the (30-31)[1-210] symmetric tilt grain boundary in hcp Ru by r2SCAN (remark: a lower structure may exist) → shortest ruthenium-ruthenium distance 2.36 Å
cubic Ru-Al compound RuAl [Pm-3m, cubic], compressive loading in the [110] direction, uniaxial stress state by r2SCAN (remark: run without spin, though a magnetic state lies lower at the highest stress; past the first instability in r2SCAN) → shortest interatomic distance d(Ru–Ru) at the highest stress for pairs that were neighbours before straining 2.84 Å, d_max(Ru–Ru) at peak stress over the neighbour pairs of the undeformed lattice 3.25 Å, shortest interatomic distance d(Al–Al) at the highest stress for pairs that were neighbours before straining 2.84 Å, d_max(Al–Al) at peak stress over the neighbour pairs of the undeformed lattice 3.25 Å, shortest interatomic distance d(Ru–Al) at the highest stress for pairs that were neighbours before straining 2.44 Å, maximum Ru–Al bond length at peak stress (bonds as defined in the unstrained crystal) 2.72 Å